A surface Co atom (bonded to 9 Co, and to F of the adsorbate; 0.2 Å above the adsorbate-free surface's top heavy atom; one of 2 alike) beside intact adsorbed HfF4 on clean Co(0001) surface (coverage = 1.19/nm2) was studied in RPBE ΔSCF on r2SCAN+rVV10 geometries (remark: its lab check passed, but had no case like this; its calibration, in a metal, may not carry over; about the mean of a spin-split line), where its core-level Co 2p3/2 binding energy (from the Fermi level, calibrated to one measured line) equals 778.16 eV.
Within RPBE ΔSCF on r2SCAN+rVV10 geometries, a surface Co atom (bonded to 7 Si, and to Cl of the adsorbate; 0.4 Å below the adsorbate-free surface's top heavy atom) beside intact adsorbed WOCl4 on uncovered (111) face of CoSi2 with a terminal silicon–cobalt–silicon trilayer (coverage = 0.91/nm2) (remark: its lab check passed, but had no case like this; partly dissociated, with a bond stretched by over 18%; its calibration, in a metal, may not carry over; at best metastable, as a reacted form is lower) is found to have a core-level Co 2p3/2 binding energy (from the Fermi level, calibrated to one measured line) of 778.32 eV.